NiTlO₂F₂ in P2₁/m, monoclinic; PBE+U; energy of formation -1.43 eV per atom
CoFe in Cmmm; r2SCAN (remark: doubtful: it includes the strain energy of another functional's geometry); energy of formation -0.12 eV per atom
4H-ZnS, P63mc starting geometry; PBE; energy of formation -0.80 eV per atom [lab value: ZnS (phase not stated): formation enthalpy -205.6 kJ/mol (298 K)]
NbGaO₄ in Pmc2₁, orthorhombic; PBE (remark: doubtful: it includes the strain energy of another functional's geometry); energy of formation -2.10 eV per atom
SnHg₂Se₂Te in I4/mmm, tetragonal; MACE-MPA-0 (machine-learned potential); energy of formation -0.14 eV per atom
Mn₄HfP₂ in Pmn2₁, orthorhombic; PBE; energy of formation -0.71 eV per atom
Ag2HgSiTe4 in I-42m; PBEsol; energy of formation -0.06 eV per atom
InGa7P5As3 in Cm; vdW-DF-C09; energy of formation -0.32 eV per atom
ZrN in P6₃/mmc, hexagonal; SCAN; energy of formation -1.96 eV per atom [lab value: ZrN (Fm-3m): formation enthalpy -365.3 kJ/mol (298.15 K)]
Cd₃Ni₄Si₃ in Pm, monoclinic; SevenNet-l3i5 (machine-learned potential); energy of formation -0.28 eV per atom
Mg2Mn4S5Se in P3m1; PBE (remark: doubtful); energy of formation -0.79 eV per atom
WNbO₄ in Cmmm, orthorhombic; PW91 (remark: doubtful: it includes the strain energy of another functional's geometry); energy of formation -2.28 eV per atom
AlTiNbC in P3m1, trigonal; LAK (remark: doubtful: it includes the strain energy of another functional's geometry); energy of formation -0.65 eV per atom
cubic TiCaO₃, initial space group Cmmm; r2SCAN; energy of formation -3.43 eV per atom [lab value: TiCaO3 (Pnma): formation enthalpy -1660.6 kJ/mol, or -3.4422 eV/atom (298 K)]
ZrSi3C2Ge2 in P3m1; PBEsol; energy of formation 0.20 eV per atom
SnTiBa₂O₆ in P4/mmm, tetragonal; PBE (remark: doubtful: it includes the strain energy of another functional's geometry); energy of formation -2.60 eV per atom